amorphous SiO₂ with 4.1 OH per 100 Å² of surface, reaction [C6H4N3]* + MoCl5 → Cl* + [C6H4N3]MoCl4 at a full inhibitor layer of benzotriazole (bound by benzotriazole + OH* → C6H4N3* + H2O; 2.1 per nm²), 1.45 nm² supercell by optB88-vdW//r²SCAN+rVV10 (remark: not checked against measurements; one patch of a glass that a learned potential made; the slab has a lower form) => overall reaction energy, separated reactants to separated products 0.73 eV
monoclinic HfO2 (space group P21/c), Cu on Hf's site, charge -2, spin 1/2, about C1 symmetry, nucleus: Cu with 4 O at 1.91 to 2.11 Å, part of the defect and with the most spin by HSE06 hybrid DFT (remark: transition-metal guests' couplings missed their lab check; the orbital term is left out, and may be large) => anisotropic part (A∥ − A_iso)/2 of the ⁶³Cu hyperfine interaction -289 MHz
amorphous 1:3:6 indium-gallium-zinc oxide, Ga atom (bonded to 4 O at 1.80 to 1.87 Å) (the 3rd highest in coupling of 4 such), sample 3, generated by quenching, no defect introduced by HSE06 on r²SCAN geometries (remark: such values missed their lab check; a learned potential made the glass; the sign means little, as η is near 1) => nuclear quadrupole coupling constant C_Q of ⁷¹Ga 13.2 MHz
Zr₂Al₂O₇ in non-crystalline form, reaction Al-O + H2O → Al-OH + H-O of one molecule with one Al-O bond, at a 1.82 Å scissile bond chosen as representative, where the attacked aluminum has 5 O ligands and the leaving oxygen binds 1 Al and 2 Zr at 108° and 136° to the bond by r²SCAN on r²SCAN+rVV10 geometries (remark: not checked against measurements; a learned potential made the glass; other bonds change too; the search is unsure in glasses with a metal) => ΔE(free molecule + empty glass → pre-reaction complex) 1.34 eV
Al(CH₃O)Cl(ads) → AlCl(ads) + CH₃O(ads) on Al₃Ta(110) with Al termination by harmonic transition-state theory on rev-vdW-DF2 (remark: this method missed its lab check on barriers; the saddle has no imaginary mode on a rigid slab) => log10 of the forward rate constant in s⁻¹ at 200 °C 4.6, log10 of the forward rate constant in s⁻¹ at 300 °C 6.0, log10 of the forward rate constant in s⁻¹ at 400 °C 7.0, log10(k_rev/s⁻¹) at 300 °C, per site at unit coverages 12.2
amorphous SiOC (9 at.% C, no H, modeled as Si₄₂C₁₀O₆₄), reaction Si-O + H2 → Si-H + H-O of one molecule with one Si-O bond, local geometry of one 1.68 Å bond selected for low product-state energy: target Si linked to 3 O and 1 C, outgoing O to 2 Si with a bridging angle of 125° by r²SCAN+rVV10 (remark: not checked against measurements; the glass is a bond-switching model) => ΔE(free molecule + empty glass → pre-reaction complex) -0.12 eV
AlN(0001), with NH2 on three in four of the top Al atoms and NH3 on the rest, C atom (in C4HF5; bonded to H and 2 C) of reacted hexafluorobutadiene (split into C4HF5 (with H from the slab, on N) and F (with no bond to the surface)), coverage 1.00 per nm² by PBEsol ΔSCF on r²SCAN+rVV10 geometries (remark: its lab check passed, but had no case like this; the slab has an unscreened polarization field; the slab's own field lowers the top's lines by roughly 0.55 eV against the substrate's; other products may be lower) => BE(C 1s) relative to E_vac of the surface prior to adsorption (single-line experimental calibration) 288.84 eV
Mo_ad on free-standing ML h-BN by dielectric-dependent range-separated hybrid r²SCAN (remark: a further charge may be stable) => equilibrium charge state at midgap 0.00 e, q_max (stable charge states) 1 e, lower end of the range of stable charges -1 e
V_O with 2 added F near the a-HfO₂/a-In₂O₃ interface, 2.4 Å from interface 1 on the amorphous In₂O₃ side by HSE06 hybrid DFT (remark: one site in one model) => integrated spin density in charge state 0 0.00 μB
Au (space group Fm3̄m, No. 225), unsupported 4.05-nm-thick nanosheet with (111) faces, made, 17-layer slab at 300 K, current in the [101̄] direction by PBEsol on rescaled r²SCAN geometries (remark: not checked against measurements) => ballistic conductance normalised to width 47.1 G₀/nm, area-specific ballistic conductance G_bal/A 0.910 ×10¹⁵ S/m², ballistic conductance per area normalized to the bulk value 0.991, conductivity relative to bulk at the same constant relaxation time 0.942
rutile-structured TiO₂ with Ti-site Te substitution (4 in 8 f.u.), one quasi-random cell, stress-free, space group P1, the ideal rutile cell's axes a ≤ b, single domain at 0 K and fixed strain by r²SCAN+rVV10 with PBEsol's Born charges and ε∞ (remark: this method missed its lab check; functionals give different forms of the rutile cell; the cell is polar, so this may be a frozen ferroelectric's response; undoped rutile TiO2 comes out much too soft) => mean static relative permittivity 36.7, static κ along the a axis 40.0, total (electronic + ionic) dielectric constant along b 33.4, static dielectric tensor component εcc 36.8
substitutional N on the O site near the amorphous Al₂O₃/bixbyite In₂O₃(001) interface, 0.1 Å past interface 1 into the bixbyite In₂O₃ by HSE06 hybrid DFT (remark: one site in one model; this method missed its lab check) => E(0/-1) − EV in bixbyite In₂O₃ 2.07 eV
Ru dissolved interstitially in a-SiCN:H with 39% H, charge state +1, EF at midgap, averaged over the lowest-energy site of each cell by HSE06 on r²SCAN geometries (remark: not checked against measurements; the glass is a bond-switching model; the glass settled further in some cells) => solution energy relative to a free ruthenium atom -2.66 eV
yttrium-doped Hf₀.₅Zr₀.₅O₂ in the polar Pca2_1 phase, Y on 6.25% of cation sites with compensating V_O on 1.56% of O sites, (111) film, 0% biaxial strain, Hf₁₅Zr₁₅Y₂O₆₃ SQS cell, homogeneous polarization switching via Pbcm with O crossing the cation planes by r²SCAN+rVV10 (remark: not checked against measurements) => activation barrier for ferroelectric switching 148.6 meV per formula unit, E_reversed − E_initial (dopants fixed in place) 3.6 meV per formula unit, Ps along c (ΔP/2) 66.5 μC/cm2, spontaneous polarisation normal to the film surface, Ps,⊥ 38.7 μC/cm2
Si(OSiH₃)₃-H + OH⁻ (Si-H cleavage in water, Si native oxide cluster model), microsolvated by 3 extra waters, 1 mol/L etchant, associative route by ωB97M-V/C-PCM//B3LYP-D4 (remark: this method missed its lab check) => overall free-energy barrier ΔG‡ (25 °C, largest climb from the reactants or any earlier minimum) 55.2 kJ mol⁻¹, log10(k_Eyring/s⁻¹) per bond at 25 °C with 1 mol/L etchant 3.1
amorphous InGaZnO4 of low density (4.75 g/cm³), Zn atom (bonded to 4 O; 3.01 Å from the defect) at an O vacancy holding two H (charge 0; as two H on metals; the missing O was bonded to 1 In and 3 Zn; nearest metals Zn at 1.9 Å, In at 2.0 Å, Zn at 2.1 Å, Zn at 2.9 Å and Zn at 3.1 Å) by r2SCAN meta-GGA (remark: such values missed their lab check; a learned potential made the glass) => ⁶⁷Zn C_Q 8.9 MHz, asymmetry parameter η of the electric field gradient tensor 0.32
bare Mo(110) surface, surface Mo atom (bonded to H and 10 Mo, and to 2 C of the adsorbate; 0.1 Å above the adsorbate-free surface's top heavy atom; one of 2 alike) beside the adsorbed product of the step ZnEt* → Zn* + Et* (earlier: ZnEt2 dissociates at its bond to Et), adsorption density 0.89 nm⁻² by RPBE ΔSCF on r²SCAN+rVV10 geometries (remark: its lab check passed, but had no case like this; the product may have lower forms) => Mo 3d5/2 core-level binding energy (CLBE, Fermi-level reference, aligned to one measured peak) 227.86 eV, Mo 3d5/2 CLS relative to the substrate component -0.04 eV
Mn-decorated (112̄1)[11̄00] symmetric tilt grain boundary in hcp Ru, substitutional at Ru site, 1.19 solute atoms/nm² by r²SCAN + Landauer transport (remark: this method missed its lab check on pure metals' clean boundaries; the functionals differ widely on the added resistance; what a magnetic solute adds depends strongly on the functional; may not be converged) => specific resistance for spin-up electrons 0.882 fΩ m², RA_↓ 0.910 fΩ m²
the reaction Al(C2H5)3* → Al(C2H5)2* + C2H5* on Al-terminated θ-CuAl2(001) precovered with 4.1 C2H5 per nm², 1.46 nm² cell by rev-vdW-DF2 (remark: this method missed its lab check on clean surfaces' barriers; the layer rearranges into a higher form than its reference, and a lower one may exist; getting through the layer probably has a higher barrier) => transition-state energy referenced to the vapour-phase reactant -0.44 eV
wurtzite CoO(0001) with 5.7 bridging OH per nm² (a model of cobalt's native oxide), reaction Ru(EtCp)2 → C14H17Ru* + H* (by C-H scission, and then H2O leaves to the gas; Ru(EtCp)2 = bis(ethylcyclopentadienyl)ruthenium) at a full inhibitor layer of aniline (bound by aniline + OH* → C6H6N* + H2O; 3.6 per nm²), less one molecule per cell,, 1.40 nm² cell, gas at 10 Pa by transition-state theory on rev-vdW-DF2//r²SCAN+rVV10 (remark: not checked against measurements; an unconfirmed saddle; other bonds change too; the reference layer relaxed to a lower form; this method nearly closes the oxide's gap; with estimated vibrations) => log10 of the net turnover frequency in s⁻¹ at 150 °C, neglecting competing reactions -17.3, log10 of the net turnover frequency in s⁻¹ at 250 °C, neglecting competing reactions -13.5, log10 of the net turnover frequency in s⁻¹ at 350 °C, neglecting competing reactions -10.9
the gas-phase reaction ZnCl(OEt) → ZnHCl + MeCHO by r²SCAN-D4//PBE0-D3(BJ) (remark: not checked against measurements) => one-step activation enthalpy at 298 K 129.9 kJ mol⁻¹
amorphous 1:1:2 indium-gallium-zinc oxide, O atom (bonded to 2 In, 1 Ga and 1 Zn at 1.86 to 2.26 Å), sample 6, generated by quenching, no defect introduced by LAK on r²SCAN geometries (remark: such values missed their lab check; a learned potential made the glass) => ¹⁷O QCC (C_Q) -2.29 MHz
rutile TiO₂/HfO₂ (100) superlattice, 1 and 1 cation planes in turn, stress-free, space group Cmm2, the ideal rutile cell's axes by r²SCAN+rVV10 (remark: this method missed its lab check; the cell is polar, so this may be a frozen ferroelectric's response; undoped rutile TiO2 comes out much too soft) => soft-mode wavenumber along a 195 1/cm, b-axis soft-mode frequency 195 1/cm, soft-mode frequency (E ∥ c) 299 1/cm, relative contribution of the soft mode to the lattice dielectric constant along a 0.39, fractional soft-mode contribution to ε_ion along b 0.39, soft-mode dielectric strength normalised to the sum over all polar phonons (E ∥ c) 0.95
pair of neutral Y and W atoms in vacuum, lowest electronic state found, head-on collision, vs. center-of-mass energy by scalar-relativistic MP2 (remark: not checked against measurements; lacks spin-orbit coupling, which matters here; less sure, as one determinant describes the pair poorly) => minimum interatomic separation R_min in a collision at 1 eV 1.809 angstrom
bare RuAl(110) surface, N atom (bonded to 2 C and Al) of intact adsorbed Al(NMe2)3, adsorption density 1.00 nm⁻² by r²SCAN ΔSCF on r²SCAN+rVV10 geometries (remark: not checked against measurements) => core-level N 1s binding-energy shift (relative to N bonded to 2 C and Al in gaseous Al(NMe2)3, after adding the adsorbate-free surface's work function) -0.67 eV, initial-state part of the N 1s shift (relative to N bonded to 2 C and Al in gaseous Al(NMe2)3, after adding the adsorbate-free surface's work function) 1.70 eV, final-state (screening) part of the N 1s shift (relative to N bonded to 2 C and Al in gaseous Al(NMe2)3, after adding the adsorbate-free surface's work function) -2.37 eV
[MnF(H₂O)₅]²⁺(aq), octahedral, S = 2 by B3LYP-D4/C-PCM with no outer waters => d(Mn–F) 1.760 angstrom, min. Mn–water bond length 1.968 angstrom, longest Mn–OH2 bond length 2.142 angstrom
SiCl₂OCH(CH₃)₂ adsorbed on the (131) surface of C54-phase TiSi₂ with mixed Si/Ti termination (lattice parameters a < b < c) by optB88-vdW//rev-vdW-DF2 (remark: the same calculation in rev-vdW-DF2 missed its lab check; some starts fell apart, so it may be short-lived) => ΔEf (references: CH₄(g), H₂O(g), SiH₄(g), HCl(g), H₂(g)) -3.02 eV
ScF3(100) at its sixfold site, reaction Sc(CH3)3* → Sc vacancy + Sc(CH3)3(g) at a top Sc atom (originally bonded to 6 F), 1.62 nm² cell by rev-vdW-DF2//r²SCAN+rVV10 (remark: not checked against measurements; includes a rearrangement of the surface; the vacancy's form may be peculiar to r2SCAN+rVV10) => etch product desorption energy 3.74 eV
hexagonal La₂O₃ (space group P3̄m1, No. 164), Ti_La defect, lowest formation energy configuration for each q by HSE06 hybrid DFT (remark: the supercell may bias an open shell's anisotropy; not checked against measurements) => (+2/+1) charge transition level above the VBM at -1.5% hydrostatic volume change 0.538 eV, (+2/+1) charge transition level above the VBM at +1.5% hydrostatic volume change 0.592 eV, (+2/+1) charge transition level above the VBM at -2% biaxial strain in the (001) plane 0.459 eV, (+2/+1) charge transition level above the VBM at +2% biaxial strain in the (001) plane 0.566 eV, Fermi level above EV at which the stable charge state changes between +2 and +1, for the lowest-energy defect orientation at -1% strain under uniaxial stress along [100] 0.540 eV, Fermi level above EV at which the stable charge state changes between +2 and +1, for the lowest-energy defect orientation at +1% strain under uniaxial stress along [100] 0.587 eV
amorphous 1:3:2 indium-gallium-zinc oxide, Ga atom (bonded to 4 O; 3.95 Å from the defect) at interstitial H (charge -1; as H on metal; nearest metals Ga at 1.6 Å, Zn at 1.8 Å, Ga at 3.0 Å, Ga at 3.3 Å and Zn at 3.4 Å) by HSE06 on r²SCAN geometries (remark: such values missed their lab check; a learned potential made the glass; usually not the lowest form at this charge) => nuclear quadrupole coupling constant C_Q of ⁷¹Ga -12.9 MHz
(101̄0)-plane 180° domain wall of wz-Al₀.₈₃₃Gd₀.₁₆₇N, IDB* zigzag wall, one random alloy configuration, 216-site supercell by HSE06 on r²SCAN+rVV10 geometries (remark: not checked against measurements) => areal energy density of the domain wall 181 mJ/m², mean energy barrier for one-step propagation of a planar domain wall 505 mJ/m²
Ta₂AlC (space group P6₃/mmc, No. 194), vacancy-assisted Co migration, replacing aluminum, with an aluminum-site vacancy as its partner by optB86b-vdW on r²SCAN geometries (remark: the same calculation in r2SCAN missed its lab check; a lower path may be missing; diffusion in real samples may be far faster) => activation energy of diffusion with equilibrium vacancies, referenced to bulk Al 3.69 eV